Simulation summary

Formula & Space group & Method & Result \\
\hline
C₁₄H₁₄O₂ & P-1, no. 2 & r2SCAN+rVV10 & E(VB) − E(VB−1) 0.13 eV \\
Y₄Ru₂CuZn & R-3m, no. 166 & r²SCAN & average Bader charge of Y 1.51 e; average Bader charge of Ru -2.01 e; average Bader charge of Cu -1.09 e; average Bader charge of Zn -0.92 e \\
CaCu₃V₄O₁₂ & R-3, no. 148 & HSE06 & largest unsigned sphere-projected magnetic moment among vanadium sites 0.78 μ_B; largest unsigned sphere-projected magnetic moment among copper sites 0.72 μ_B \\
Ca4Zn3FeSi8O24 & P1 & r2SCAN+U & n(O 2p) per atom summed over filled states 5.2; band center ε_2p − E_VBM of occupied O states -4.98 eV \\